{"compound": "gas-phase reaction CH3C(CH3)C(CH3)CH3 → CH3C(CH2)C(CH3)CH3 + H", "method": "r2SCAN-D4//PBE0-D3(BJ)", "remark": "not checked against measurements", "ΔHr(T = 298 K) [kJ mol⁻¹]": 330.8}
{"compound": "wurtzite-type GaN with scandium substituted on 37.5% of the cation sites", "system": "stress-free, single Ga₃₀Sc₁₈N₄₈ special quasirandom structure, lowest-barrier path found without constraints for polarization reversal in 48 formula units", "method": "HSE06 on r2SCAN+rVV10 geometries", "computed bandgap energy (at the transition state) [eV]": 3.34}
{"compound": "In-Ga-Zn oxide (amorphous, 1:1:4 metal atomic ratio)", "system": "In atom (neighbours O at 2.15, 2.16, 2.18, 2.23, 2.24 and 2.38 Å; nearest metal Ga at 3.04 Å; 5.19 Å from the defect) at an O vacancy (charge +1; the missing O was bonded to 1 In, 1 Ga and 1 Zn; nearest metals In at 1.9 Å, Zn at 2.2 Å, Ga at 2.8 Å, Zn at 3.1 Å and Zn at 3.3 Å)", "method": "LAK on r2SCAN geometries", "remark": "not checked against measurements; a learned potential made the glass; it may ionize in a larger cell; the isotropic part lacks core polarization; this form is never the stable one in HSE06", "isotropic hyperfine interaction with the indium-115 nucleus [MHz]": 122, "principal hyperfine parameter Aii of ¹¹⁵In (smallest in magnitude) [MHz]": 121, "second-strongest principal hyperfine coupling to the indium-115 nucleus [MHz]": 121, "¹¹⁵In hyperfine coupling tensor principal component (largest in magnitude) [MHz]": 124}
{"compound": "fluorinated α-Al₂O₃(0001) with 15.3×10¹⁴ F/cm²", "system": "reaction Al* + 3 F* + 3 Si(CH3)3(OCH3)(g) → Al vacancy + Al(OCH3)3(g) + 3 SiF(CH3)3(g) at a top Al atom (originally bonded to 3 O and 3 F), cell area 1.37 nm²", "method": "ωB97M-V//r2SCAN+rVV10", "remark": "r2SCAN+rVV10 missed its lab check on which materials etch", "overall reaction energy per atom removed [eV]": 4.62}
{"compound": "InGaZnO4", "space_group": "P2/m", "system": "Al on Zn's site next to interstitial O, Ga and Zn ordered in rows, charge 0, spin 1/2, about C1 symmetry, nucleus: Zn with 5 O at 2.00 to 2.22 Å, 2.38 Å from the atom with the most spin", "method": "DD-PBE0 on HSE06 geometries", "remark": "this charge is never the stable one; the isotropic part lacks core polarization", "isotropic part of the zinc-67 hyperfine coupling [MHz]": -7.83, "axial hyperfine parameter b(⁶⁷Zn) (where A∥ = a + 2b) [MHz]": 1.51}
{"compound": "the gas-phase dissociative electron attachment e⁻ + SnCl4(PH3) → SnCl4⁻ + PH3", "method": "B2GP-PLYP-D3(BJ)//ωB97X-D3(BJ)", "remark": "not checked against measurements", "thermochemical reaction threshold ΔE(0 K) [eV]": -2.30}
{"compound": "β-Si3N4(0001) with 6.0 OH and 6.0 NH per nm²", "system": "reaction O-H* + Mo(NMe2)4 → O-Mo(NMe2)3* + HNMe2 (Mo(NMe2)4 = tetrakis(dimethylamido)molybdenum), 1.50 nm² cell", "method": "r2SCAN+rVV10", "remark": "not checked against measurements; the slab has a lower form", "E(separated products) − E(separated reactants) [eV]": -0.97}
{"compound": "amorphous Ga₂O₃", "system": "O atom (bonded to 3 Ga; 3.68 Å from the defect) at interstitial H (charge -1; as a hydroxyl; nearest metals Ga at 2.4 Å, Ga at 2.5 Å, Ga at 2.5 Å, Ga at 2.6 Å and Ga at 2.7 Å)", "method": "LAK on r2SCAN geometries", "remark": "such values missed their lab check; a learned potential made the glass; metals trap two of the electrons, and in HSE06 such forms are almost never as stable as charge +1; includes a lasting rearrangement of the glass", "¹⁷O C_Q [MHz]": 3.79}
{"compound": "180°-twisted PtS₂ bilayer with AbC CbA stacking", "system": "strain: +4% biaxial, stacking order: bottom → top, anions: uppercase", "method": "HSE06-D3(BJ) on r2SCAN+rVV10 geometries", "remark": "not checked against measurements; sensitive to the layer spacing, which this method didn't relax", "total energy minus that of the AbC AcB-stacked structure [meV per unit cell]": 197.90}
{"compound": "wurtzite AlN with Zn on 18.8% of the cation sites and compensating vacancies on 6.25% of the N sites", "system": "stress-free, one quasi-random Al39Zn9N45 cell", "method": "HSE06 hybrid DFT", "remark": "not checked against measurements", "a-axis lattice constant [Å]": 3.156, "c-axis length [Å]": 5.032}
{"compound": "hydroxylated (1̄11) surface of monoclinic HfO₂ with 2.3 terminal and 2.3 bridging OH groups per nm²", "system": "surface Hf atom (bonded to 6 O, and to N of the adsorbate; 1.7 Å below the adsorbate-free surface's top heavy atom; one of 2 alike) beside the adsorbed product of the step O-H* + Hf(NEt2)4 → O-Hf(NEt2)3* + HNEt2, θ = 0.76 nm⁻²", "method": "HSE06 ΔSCF on r2SCAN+rVV10 geometries", "remark": "its lab check passed, but had no case like this; the product may have lower forms; less sure for a transition metal in a compound", "Hf 4f7/2 binding energy shift relative to the substrate peak [eV]": 0.05}
{"compound": "N_2O≡Si dangling bond near the Si(001)/Si₂N₂O interface", "system": "3.5 Å into the amorphous Si2N2O from interface 1, total charge 0, reaction: Si• + HCl → Si-Cl + H", "method": "LC-ωPBE + transition-state theory with a kT/h prefactor", "remark": "one path at one site in one model; an end point may not be fully relaxed; more than one step, with one saddle converged; the products have a lower arrangement; not checked against measurements", "log10(k_rev/s⁻¹) with zero-point energy correction at 125 °C": 10.1, "log10(k_rev/s⁻¹) with zero-point energy correction at 400 °C": 11.5}
{"compound": "the Si-terminated fluorite NiSi2(111) / 7 atomic planes of N-terminated rock-salt TaN(111) / Si-terminated fluorite NiSi2(111) junction", "system": "listed from the bottom up, matched at 3:4:3 surface cells, strained by up to 3%, each crystal's close-packed rows turned from the last one's by 30° then 30°, the two leads aligned", "method": "PBEsol + Landauer transport", "remark": "the same calculation in r2SCAN missed its lab check on sharp joins of pure metals; an idealized interface", "ASR (area-specific resistance) [fΩ m²]": 5.64, "electron reflection coefficient R (mean) [%]": 80.6, "Landauer G/A [×10¹⁵ S/m²]": 0.1431}
{"compound": "amorphous SiO₂ surface bearing 4.1 OH groups per nm²", "system": "reaction [C2H3O2]* + AlMe2(OiPr) → Me* + [C2H3O2]AlMe(OiPr) (AlMe2(OiPr) = isopropoxodimethylaluminium) at a full inhibitor layer of acetic acid (bound by AcOH + OH* → C2H3O2* + H2O; 3.4 per nm²), less one molecule per cell,, A = 1.45 nm², P = 10 Pa", "method": "transition-state theory on optB88-vdW//r2SCAN+rVV10", "remark": "not checked against measurements; a higher saddle may lie on the way; an unconfirmed saddle; one patch of a glass that a learned potential made; the slab has a lower form; with estimated vibrations", "log10 of the net rate per site in s⁻¹ at 150 °C, for this reaction in the absence of competing ones": -5.5, "log10 of the net rate per site in s⁻¹ at 250 °C, for this reaction in the absence of competing ones": -4.1, "log10 of the net rate per site in s⁻¹ at 350 °C, for this reaction in the absence of competing ones": -3.9}
{"compound": "clean AlN(0001̄)-(2×2) with Al adatoms", "system": "reaction In(CH3)3(g) → In(CH3)2* + CH3* (dissociative adsorption; In(CH3)2 goes to the N rest atom and CH3 to the Al adatom) at an adatom and the nearest rest atom (bare Al and bare N), surface supercell of 1.00 nm²", "method": "r2SCAN+rVV10", "remark": "not checked against measurements", "energy change from the separated reactants to the product, at the best site located [eV]": -2.35}
{"compound": "gaseous Sn(SiH3)Cl3", "method": "ωB97X-D3(BJ)", "permanent electric dipole moment (μ) [D]": 3.99}
{"compound": "hydroxylated m-ZrO₂(1̄11) surface (4.5 bridging OH/nm²)", "system": "reaction O-H* + MoO2Cl2 → O-MoO2Cl* + HCl at a full inhibitor layer of butylphosphonic acid (bound by BuPO3H2 + OH* → PC4H10O3* + H2O; 4.5 per nm²), A = 1.33 nm², P = 10 Pa", "method": "transition-state theory on HSE06-D3(BJ)//r2SCAN+rVV10", "remark": "not checked against measurements; from a constrained structure, not a true saddle; the reference layer relaxed to a lower form; with estimated vibrations", "log10(k/s⁻¹) from the adsorbed state at 400 °C": -15.3}
{"compound": "the (10-13)[1-210] symmetric tilt grain boundary in hcp Re", "method": "RPBE", "remark": "the same calculation in r2SCAN missed its lab check", "EGB [J m⁻²]": 0.541}
{"compound": "monoclinic ordered Sc₀.₁₂₅Al₀.₈₇₅N", "space_group": "Cm", "system": "arsenic interstitial (Asᵢ), ordered alloy", "method": "HSE06 hybrid DFT", "remark": "a lower state may be missing; this method missed its lab check", "q_max (stable charge states) [e]": 5}
{"compound": "bare Rh(111) surface", "system": "reaction AlMe2* → AlMe* + Me* (further dissociation; following AlMe3 → AlMe2* + Me*; the grafted Al is bonded to three Rh of the surface), surface supercell of 0.99 nm²", "method": "RPBE//r2SCAN+rVV10", "remark": "not checked against measurements; its electronic state is in doubt; r2SCAN+rVV10's magnetism here may be an artefact", "reaction energy, E(products) − E(reactants) [eV]": 0.06, "energy of reaction to the product, lowest-energy site found [eV]": -0.13}
{"compound": "SiHCl adsorbed on Sc/Si-terminated ScSi(010) (axes c < a < b)", "method": "r2SCAN+rVV10//rev-vdW-DF2", "remark": "the same calculation in rev-vdW-DF2 missed its lab check; some starts fell apart, so it may be short-lived", "E_form (ref. SiH₄(g), HCl(g), H₂(g)) [eV]": -1.70}
{"compound": "gaseous ScI⁻", "system": "doublet, anion of: scandium monoiodide", "method": "ωB97X-D3(BJ)", "distance between Sc and I [Å]": 2.800}
{"compound": "substitutional Al on the Rh site at the 52.2° Σ75 (3 4̄ 0)/(2 1̄1 10) asymmetric grain boundary in CsCl-type RhAl", "system": "lowest-energy of the configurations sampled, 6.01 antisite atoms nm⁻²", "method": "RPBE", "remark": "not checked against measurements", "average ΔE_seg per antisite with respect to substitution in bulk RhAl (negative values favor segregation) [eV]": -1.74}
{"compound": "Si₃₆N₂₂C₂₈H₅₄ model of a-SiCN:H at 39 at% H", "system": "reaction Si-CH3 + CH3OH → Si-OCH3 + CH4 of one molecule with one Si-CH3 bond, a single typical 1.86 Å bond between the attacked Si (bound to 3 N, 1 C) and the leaving C (bound to 3 H, 1 Si, angles to the bond 109°, 112°, 113°)", "method": "r2SCAN on r2SCAN+rVV10 geometries", "remark": "not checked against measurements; the glass is a bond-switching model", "relative energy ΔE of the reactant complex (free gas + empty glass = 0) [eV]": -0.30}
{"compound": "gaseous MoF6", "system": "name: molybdenum hexafluoride", "method": "ωB97M-V//ωB97X-D3(BJ)", "Mo(4d) character of the attached electron's orbital at the anion's equilibrium geometry [%]": 62, "F(2p) character of the attached electron's orbital at the anion's equilibrium geometry [%]": 31, "fraction of the relaxed anion's excess-electron orbital outside the occupied free-atom shells [%]": 7, "root-mean-square radius of the excess electron's orbital at the optimized anion geometry [Å]": 1.3}
{"compound": "gaseous Al(nBu)Cl2", "system": "name: butyldichloroaluminium", "method": "r2SCAN-D4//ωB97X-D3(BJ)", "remark": "not checked against measurements", "adiabatic electron affinity Eea [eV]": 0.90, "negative-ion vertical detachment energy [eV]": 2.01}
{"compound": "In-Ga-Zn oxide (amorphous, 2:1:1 metal atomic ratio)", "system": "O atom (bonded to 1 In and 2 Zn; 3.96 Å from the defect) at an O vacancy (charge +2; the missing O was bonded to 2 In, 1 Ga and 1 Zn; nearest metals Zn at 2.2 Å, Ga at 2.4 Å, In at 2.4 Å, In at 2.6 Å and Zn at 3.5 Å)", "method": "r2SCAN meta-GGA", "remark": "not checked against measurements; a learned potential made the glass; without the cell's charged background, about 0.2 eV higher per unit of positive charge; with the core hole its sign may differ", "initial-state chemical shift of the O 1s binding energy from its mean in the defect-free film [eV]": 0.12, "change in the atom's initial-state O 1s binding energy on introducing the defect [eV]": 0.05}
{"compound": "CH₃CHCH* dissociation to CH₃CCH* + H* over the Ru/Si-terminated CsCl-type RuSi(110) slab", "method": "RPBE//rev-vdW-DF2", "remark": "not checked against measurements", "energy change of the surface reaction, each species adsorbed on its own [eV]": 0.50}
{"compound": "amorphous In-Ga-Zn oxide (In:Ga:Zn = 1:4:1)", "system": "O atom (bonded to 1 In, 1 Ga and 2 Zn; 3.33 Å from the defect) at an O vacancy (charge 0; the missing O was bonded to 1 In and 1 Ga; nearest metals Ga at 1.6 Å, In at 1.7 Å, Ga at 2.8 Å, Zn at 3.0 Å and Ga at 3.7 Å)", "method": "LAK on r2SCAN geometries", "remark": "such values missed their lab check; a learned potential made the glass", "¹⁷O C_Q [MHz]": -2.57}
{"compound": "tetragonal MgGa", "space_group": "I4₁/a", "system": "crystal structure from r2SCAN", "method": "HSE06 hybrid DFT", "ρ₀λ product along a (constant mean free path approximation) [×10⁻¹⁶ Ω m²]": 14.5, "ρλ along the c axis at constant λ [×10⁻¹⁶ Ω m²]": 24.6, "ρλ (constant λ, from direction-averaged σ) [×10⁻¹⁶ Ω m²]": 16.8}
{"compound": "pristine Mo(110)", "system": "reaction MoOF4 → MoF4* + O* at a full inhibitor layer of aniline (bound by aniline → C6H6N* + ½ H2; 2.6 per nm²), supercell area of 1.54 nm²", "method": "r2SCAN+rVV10", "remark": "not checked against measurements; an unconfirmed saddle", "transition-state energy relative to the separated reactants [eV]": -0.75, "ΔE‡ shift of the TS level by the inhibitor (inhibited − uninhibited, best site on each) [eV]": 3.33}
{"compound": "Si(110), with one H on each top Si atom", "system": "etch step Cl2(g) → Cl (on a further Si) + Cl (on the site's own Si and its neighbour H), with the surface's Si-H (the named bond) parted (the first reaction of Cl2 near the Si-H end group's bond of (*Si)(*SiH)2SiH), 1.25 nm² cell", "method": "transition-state theory on r2SCAN+rVV10", "remark": "this method missed its lab check on barriers; a lower path may exist; another bond may react more easily", "decadic logarithm of the barrier-crossing frequency per vacant site in s⁻¹ from the gas at 1 Torr and 25 °C": 1.3, "decadic logarithm of the barrier-crossing frequency per vacant site in s⁻¹ from the gas at 1 Torr and 250 °C": 2.0, "decadic logarithm of the barrier-crossing frequency per vacant site in s⁻¹ from the gas at 1 Torr and 600 °C": 2.6, "base-10 logarithm of the first-order rate constant in s⁻¹ for reaction of the adsorbed reactant at 25 °C": 8.1, "base-10 logarithm of the first-order rate constant in s⁻¹ for reaction of the adsorbed reactant at 250 °C": 9.9}